Within PBE+D3(BJ), orthorhombic GeO$_6$Si$_2$ in C222, No. 21 (+1% isotropic strain within the (100) plane) (remark: doubtful) is found to have a hole effective mass m$_h$* harmonically averaged over directions of 2.843 mₑ.